r2SCAN gives triclinic B6Ba3Ge2O16 (P-1) a degree of flatness of the equilibrium particle shape of 1.209 and a fractional area of the dominant set of symmetry-equivalent faces on the Wulff polyhedron of 34 %.